Computed values

Compound & Symmetry & Case & Method & Remark & Result \\
\hline
gas-phase dissociative electron attachment e⁻ + AlMe(SiMe3) → Al(SiMe3)⁻ + CH3 & - & - & PBE0-D3(BJ)//ωB97X-D3(BJ) & not checked against measurements & minimum energy thermochemically required for the reaction at 0 K 1.63 eV \\
tetragonal (P42/nmc) ZrO2 with Sn on 6.25% of the cation sites and uncompensated vacancies on 1.56% of the O sites & - & stress-free, one quasi-random Zr30Sn2O63 cell & PBEsol & the same calculation in r2SCAN+rVV10 missed its lab check & total energy difference with respect to the polar Pca2_1 polymorph 14.7 meV per formula unit \\
β-silicon nitride & #176 & iron substitutional on silicon, defects with charge -2 and 4 unpaired electrons, no phonon scattering by free carriers, mean over crystal directions & HSE06 (partly with r²SCAN force constants) + T-matrix and Boltzmann transport & the same calculation in r2SCAN missed its lab check on dopants that give free carriers; the defect's scattering is probably a little low; leaves out scattering by the defect's spin or reorientation; may not be converged in the phonon mesh; rough, as it's largely extrapolated to long waves; this method makes the pure crystal's conductivity far too high & kL (300 K, defect conc. 1e21 cm⁻³) 27.6 W m⁻¹ K⁻¹ \\
the gas-phase dissociative electron attachment e⁻ + ZrF4 → ZrF3⁻ + F & - & - & B2GP-PLYP-D3(BJ)//ωB97X-D3(BJ) & not checked against measurements & minimum energy thermochemically required for the reaction at 0 K 5.69 eV \\
a-In–Ga–Zn–O with cation ratio In:Ga:Zn = 1:1:4 & - & H atom (of a hydroxyl; nearest O at 1.002 and 1.64 Å; its O has Zn at 2.00 Å (which has 4 O), Zn at 2.03 Å (4 O), Zn at 2.08 Å (6 O)) at interstitial H (charge +1; as a hydroxyl; nearest metals Zn at 2.4 Å, Zn at 2.4 Å, Zn at 2.5 Å, Zn at 2.7 Å and Zn at 2.8 Å) & LAK on r²SCAN geometries & such values missed their lab check, which had only other elements; a learned potential made the glass & ²H QCC (C_Q) 0.186 MHz; asymmetry parameter of the nuclear quadrupole interaction 0.01 \\
a free-standing (100) film of 6 cation layers cut from polar orthorhombic (Pca21) Hf0.5Zr0.5O2 & - & polar axis c, Hf and Zr in alternate planes, with 1 NH3 taken up on each face per 26 Å² cell & HSE06 on r²SCAN+rVV10 geometries & this method missed its lab check; sensitive to the arrangement of H; the k-mesh can miss a band edge & IE from the bulk valence band edge (P⁺ face) 7.32 eV; ionisation energy from the bulk band edge (polarisation's negative face) 7.55 eV \\
Ce-substituted Pbca HfO2 (antipolar orthorhombic), Ce/(all cations) = 12.5% & - & σ = 0, single SQS configuration, Hf28Ce4O64 & HSE06 on r²SCAN+rVV10 geometries & not checked against measurements & theoretical band-gap energy (counting any defect levels) 4.0 eV \\
rhodium monoboride & #194 & - & r²SCAN + SOC & not checked against measurements & ρλ along the a axis at constant λ 22.6 ×10⁻¹⁶ Ω m²; (ρ₀λ)_c, constant mean free path 13.3 ×10⁻¹⁶ Ω m²; (ρ₀λ)_avg, average over transport directions, constant mean free path 18.4 ×10⁻¹⁶ Ω m² \\
amorphous SiO2 with 4.1 OH/nm² & - & reaction O-H* + (O)2GaMe* → (O)3Ga* + CH4 (later ligand exchange; following O-H* + GaMe3 → O-GaMe2* + CH4 and then O-H* + O-GaMe2* → (O)2GaMe* + CH4; the grafted Ga is bonded to two O of the surface), in-plane supercell area 1.45 nm² & RPBE//r²SCAN+rVV10 & not checked against measurements; may be largely strain; one patch of a glass that a learned potential made & reaction energy including product desorption 1.09 eV; ΔE(ads. products), pre-desorption reaction energy 1.21 eV; energy needed to release the adsorbed product into the gas phase -0.12 eV \\
zircon-type ZrSiO4 & - & aluminum substitutional on silicon, global-minimum configuration found for each charge state & HSE06 & not checked against measurements & minimum eigenvalue of the elastic dipole tensor P(q = -1), electron chemical potential at the VBM (positive for a defect that expands the host) 5.6 eV; middle eigenvalue of the elastic dipole tensor, charge state -1, EF at the valence band maximum (positive for lattice expansion) 5.6 eV; largest eigenvalue of the defect force-dipole tensor at charge -1, with the Fermi level at the valence band edge (positive when the defect expands the lattice) 12.9 eV \\
W(110) with 3.5 I per nm² on its terrace & - & etch step *WI + *I → WI2(g) (the W is an adatom, and takes I from the terrace), 1.13 nm² cell & r²SCAN+rVV10 & not checked against measurements; another form of the site takes a further ligand with no barrier & ΔE‡ 0.21 eV; backward barrier from the adsorbed product state 0.19 eV \\
amorphous HfO2 with 6.7 OH per nm² & - & bis(ethylcyclopentadienyl)ruthenium adsorbed on a full inhibitor layer of butylphosphonic acid (bound by BuPO3H2 + OH* → PC4H10O3* + H2O; 3.3 per nm²), 1.19 nm² cell, gas at 10 Pa & transition-state theory on HSE06-D3(BJ)//r²SCAN+rVV10 & not checked against measurements; one patch of a glass that a learned potential made; with estimated vibrations & log10(equilibrium coverage) of the molecularly adsorbed species at 250 °C, as a fraction of sites and with reactions neglected -7.6 \\
bare TiN(100) & - & reaction [C6H5N]H* + MoCp2H2 → [C6H5N]MoH(C5H5)2* + H2 (MoCp2H2 = bis(cyclopentadienyl)dihydridomolybdenum) at a full inhibitor layer of aniline (bound by aniline → C6H6N* + ½ H2; 4.5 per nm²), less one molecule per cell,, 1.78 nm² cell & rev-vdW-DF2//r²SCAN+rVV10 & not checked against measurements; a higher saddle may lie on the way; a spectator ligand has slipped on or left its metal; an unconfirmed saddle & saddle-point energy relative to the isolated reactants 3.28 eV; activation energy from the adsorbed state 3.67 eV \\
amorphous Ga2O3 & - & O atom (bonded to 2 Ga at 1.77 to 1.80 Å), defect-free quenched configuration #4 & HSE06 on r²SCAN geometries & such values missed their lab check; a learned potential made the glass & C_Q(¹⁷O) -4.52 MHz \\
GeI + Cl⁺ + 2e⁻ channel in the electron ionization of gas-phase GeClI & - & - & CCSD(T)//ωB97X-D3(BJ) & not checked against measurements & minimum energy thermochemically required for the reaction at 0 K 16.78 eV \\
hafnium nitride & #225 & solute Au atoms, rich limits from the elemental reference phases or the onset of spontaneous vacancy formation, neglecting secondary compound phases & r²SCAN & not checked against measurements & activation energy for interstitial diffusion at equilibrium under Hf-rich conditions, referenced to the most stable site 8.56 eV; activation energy for interstitial diffusion at equilibrium under N-rich conditions, referenced to the most stable site 8.71 eV \\